With DFT-PBEsol, we obtain for the neutral Sb_Al defect in trigonal InAlPSb (No. 156) (36-site supercell) an average outward movement of the atoms coordinating the defect site of 0.251 Å and a largest atomic shift in the host crystal of 0.255 Å.

Calculations on a neutral Li vacancy in LiZn3 (P63/mmc) (24-atom cell) with DFT (r2SCAN) yield an average outward movement of the atoms coordinating the defect site of -0.043 Å and a largest atomic shift in the host crystal of 0.058 Å.

Calculations on a neutral Cu vacancy in Cu2ZnSnS4 (I-42m) (32-atom cell) with DFT (r2SCAN) yield an average outward movement of the atoms coordinating the defect site of -0.043 Å and a largest atomic shift in the host crystal of 0.061 Å.

Calculations on the neutral V_As defect (site 2 of 6) in monoclinic Ga7AlAs8 (No. 8) (32-site supercell) with DFT-PBE yield an average outward movement of the atoms coordinating the defect site of -0.119 Å and a largest atomic shift in the host crystal of 0.413 Å.

Calculations on the neutral Ag_Al defect in rhombohedral silver aluminum telluride (AgAlTe2) (No. 166) (52-site supercell) with DFT-PBE yield an average outward movement of the atoms coordinating the defect site of 0.107 Å and a largest atomic shift in the host crystal of 0.109 Å.

With DFT-PBEsol, we obtain for the neutral Na_Tl defect in rhombohedral NaTlO2 (No. 166) (28-site supercell) an average outward movement of the atoms coordinating the defect site of 0.122 Å and a largest atomic shift in the host crystal of 0.131 Å.

With DFT-PBEsol, we obtain for the neutral V_Al defect (next to 3 As and 1 P) in rhombohedral Al2PAs (No. 160) (28-site supercell) an average outward movement of the atoms coordinating the defect site of -0.238 Å and a largest atomic shift in the host crystal of 0.318 Å.

Calculations on the neutral Mo_S defect (site 3 of 3) in trigonal Mo2S3Se (No. 156) (24-site supercell) with rev-vdW-DF2 yield an average outward movement of the atoms coordinating the defect site of -0.074 Å and a largest atomic shift in the host crystal of 0.095 Å.

Calculations on a neutral Ge vacancy (site 3 of 5) in Ge7Si (Cmm2) (32-atom cell) with DFT-PBEsol yield an average outward movement of the atoms coordinating the defect site of -0.353 Å and a largest atomic shift in the host crystal of 0.385 Å.

Calculations on a neutral Zn vacancy in Mg3ZnO4 (Cmmm) (32-atom cell) with DFT (r2SCAN) yield an average outward movement of the atoms coordinating the defect site of 0.107 Å and a largest atomic shift in the host crystal of 0.114 Å.

With DFT-PBE, we obtain for the neutral Cd_Te defect in trigonal Cd2SeTe (No. 156) (36-atom supercell at +1.5% (0001) epitaxial strain) an average outward movement of the atoms coordinating the defect site of 0.086 Å and a largest atomic shift in the host crystal of 0.153 Å.

With DFT-PBEsol, we obtain for a neutral Al vacancy in AlSb (P3m1) (under +0.8% of biaxial strain in the (0001) plane, 36-atom cell) an average outward movement of the atoms coordinating the defect site of -0.261 Å and a largest atomic shift in the host crystal of 0.359 Å.

With DFT (r2SCAN), we obtain for the neutral V_O defect (site 4 of 4) in monoclinic LiNiP2O7 (No. 5) (33-site supercell) an average outward movement of the atoms coordinating the defect site of 0.879 Å and a largest atomic shift in the host crystal of 0.917 Å.

Calculations on the neutral V_Nb defect in hexagonal TaNb2N3 (No. 187) (24-site supercell) with DFT-PBE yield an average outward movement of the atoms coordinating the defect site of 0.087 Å and a largest atomic shift in the host crystal of 0.119 Å.

Calculations on the neutral V_Si defect in cubic silicon (Si) (No. 206) (32-site supercell) with DFT-PBE yield an average outward movement of the atoms coordinating the defect site of -0.397 Å and a largest atomic shift in the host crystal of 1.134 Å.

With DFT-PBEsol, we obtain for the neutral V_Al defect (next to 3 As and 1 Sb) in monoclinic Al4SbPAs2 (No. 6) (32-site supercell) an average outward movement of the atoms coordinating the defect site of -0.317 Å and a largest atomic shift in the host crystal of 0.814 Å.

Calculations on the neutral Ta_Mo defect in hexagonal TaMoN2 (No. 194) (32-site supercell) with DFT (r2SCAN) yield an average outward movement of the atoms coordinating the defect site of -0.003 Å and a largest atomic shift in the host crystal of 0.018 Å.

With DFT-PBEsol, we obtain for the neutral V_N defect in hexagonal zirconium nitride (ZrN) (No. 194) (36-atom supercell at +1.5% (0001) epitaxial strain) an average outward movement of the atoms coordinating the defect site of 0.050 Å and a largest atomic shift in the host crystal of 0.100 Å.

With DFT (r2SCAN), we obtain for the neutral V_Cd defect in trigonal CdHgSSe (No. 156) (36-site supercell) an average outward movement of the atoms coordinating the defect site of -0.222 Å and a largest atomic shift in the host crystal of 0.227 Å.

Calculations on the neutral V_Ta defect in hexagonal CrTaSe4 (No. 187) (24-site supercell) with rev-vdW-DF2 (remark: doubtful) yield an average outward movement of the atoms coordinating the defect site of 0.007 Å and a largest atomic shift in the host crystal of 0.087 Å.

Calculations on the neutral V_O defect (next to 3 Ga and 1 Sc) in trigonal Sc2InGaO6 (No. 164) (30-site supercell) with DFT-PBE yield an average outward movement of the atoms coordinating the defect site of 0.296 Å and a largest atomic shift in the host crystal of 0.774 Å.

With DFT-PBE, we obtain for the neutral Te_Cd defect (site 2 of 3) in orthorhombic MgCd3HgTe5 (No. 44) (30-site supercell) an average outward movement of the atoms coordinating the defect site of 0.171 Å and a largest atomic shift in the host crystal of 0.320 Å.

With r2SCAN+D3(BJ), we obtain for a neutral S-on-Hf antisite (next to 3 Se and 3 Te) in Hf2SSe2Te (P3m1) (24-atom cell) an average outward movement of the atoms coordinating the defect site of 0.022 Å and a largest atomic shift in the host crystal of 0.184 Å.

With DFT (LDA), we obtain for the neutral V_N defect (next to 4 Nb and 2 Ta) in orthorhombic TaNb3N4 (No. 25) (32-site supercell) an average outward movement of the atoms coordinating the defect site of 0.011 Å and a largest atomic shift in the host crystal of 0.018 Å.